Pt2Al3 [P-3m1], free-standing 0.62 nm diameter [0001] nanowire, 10 atoms per repeat, as Al6Pt4 / PBEsol + non-self-consistent spin-orbit coupling on rescaled r2SCAN geometries / electronic DOS per atom at the Fermi energy (smearing applied, Fermi energy in the bandgap): 0.0330 states/(eV atom)
fluorinated rutile-type GeO₂(110) bearing 5.6 terminal and 5.6 bridging F per nm², following O-to-F exchange of 0.9 O/nm² (2 F per O), removal of one surface atom as GeF4(g), periodic surface cell, 1.07 nm² in area / r2SCAN+rVV10 (remark: not checked against measurements; a rebuilt layer, which a real surface needn't reach; an upper bound; sensitive to the slab's thickness) / energy cost of removal at the easiest site found, with any ligands abstracted from the surface: 3.77 eV
Ga-on-Hf substitutional defect near the amorphous HfO₂/amorphous In₃GaZn₂O₈ heterointerface, site in the amorphous HfO₂ film, 5.8 Å off interface 1, CN = 6 (O) / HSE06 hybrid DFT (remark: one site in one model) / net spin polarization N↑ − N↓ in charge state 0: 1 μB / shortest bond distance from the Ga atom, to a neighbouring O, charge state 0: 1.917 angstrom / intrinsic atomic orbital (IAO) partial charge of Ga in charge state 0: 1.04 e / largest Hirshfeld-projected spin on any one atom, an O atom, charge state 0: 0.61 μB
monoclinic zirconia [P2₁/c], pair made of a H interstitial and a Nb-for-Zr substitution, charge +1, spin 1/2, about C1 symmetry, nucleus: Zr with 7 O at 2.05 to 2.26 Å, 3.41 Å from the atom with the most spin / r2SCAN on HSE06 geometries / Voronoi spin population of the atom: 0.012 electrons
amorphous In-Ga-Zn oxide (In:Ga:Zn = 3:2:1), O atom (bonded to 3 In; 3.43 Å from the defect) at an O vacancy (charge +2; the missing O was bonded to 1 In, 2 Ga and 1 Zn; nearest metals In at 2.3 Å, Zn at 2.4 Å, Ga at 2.6 Å, Ga at 2.7 Å and Ga at 3.1 Å) / HSE06 on r2SCAN geometries (remark: such values missed their lab check; a learned potential made the glass) / ¹⁷O C_Q: 5.60 MHz
m-hafnium oxide, pair made of a Sr-for-Hf substitution and a Nb-for-Hf substitution, charge -2, spin 1/2, about C1 symmetry, nucleus: Hf with 7 O at 2.07 to 2.26 Å, 3.43 Å from the atom with the most spin / r2SCAN on HSE06 geometries / Voronoi spin population of the atom: 0.007 electrons
gas-phase dissociative electron attachment e⁻ + BCl2(OtBu) → BCl2⁻ + OtBu / CCSD(T)//ωB97X-D3(BJ) (remark: not checked against measurements) / reaction threshold energy from thermochemistry at 0 K: 4.45 eV
α-quartz SiO2(10-10) with 7.6 vicinal silanols per nm², after adsorbing 0.8 HCl per nm², reaction HCl(g) → HCl(surface, split or whole), periodic surface cell, 1.31 nm² in area / RPBE//r2SCAN+rVV10 (remark: not checked against measurements) / average reaction energy from zero to this coverage: -0.05 eV
loss of one H atom from adsorbed SiHBr₃ to the surface, forming SiBr₃* and H*, on Si-terminated Mo₅Si₃(110) / rev-vdW-DF2 (remark: not checked against measurements) / ΔE_r (each adsorbed species calculated separately): -1.39 eV
Hf-for-Cu substitution in amorphous Cu₅₀Zr₅₀, arithmetic mean over sites / PBEsol on r2SCAN geometries (remark: not checked against measurements; a learned potential made the glass) / substitution energy with bulk Hf and bulk Cu as reference states: 1.19 eV
amorphous oxide with a metal composition of In:Ga:Zn = 2:1:2, O atom (bonded to 1 In and 2 Ga; 2.79 Å from the defect) at interstitial H (charge -1; as a hydroxyl; nearest metals Ga at 2.3 Å, Ga at 2.5 Å, Ga at 2.6 Å, Zn at 2.6 Å and In at 2.6 Å) / r2SCAN meta-GGA (remark: not checked against measurements; a learned potential made the glass; metals trap two of the electrons, and in HSE06 such forms are almost never as stable as charge +1; includes a lasting rearrangement of the glass; without the cell's charged background, about 0.2 eV higher per unit of positive charge; with the core hole its sign may differ) / ΔE_B(O 1s, initial state) with respect to the pristine-film O average: -0.09 eV / defect-induced initial-state shift in the O 1s binding energy of the same atom: -0.15 eV
W dissolved interstitially in a-SiCN:H with 21% H, for q = +4, averaged over cells with only the lowest-energy site of each counted / r2SCAN meta-GGA (remark: this method missed its lab check; the glass is a bond-switching model; the guest binds to a flaw of the glass in some cells) / nearest-neighbor distance of W: 1.82 angstrom